BLYP predicts that ordered Sc₀.₅Ga₀.₅N (space group R-3m, No. 166) has a computed band gap of 1.57 eV.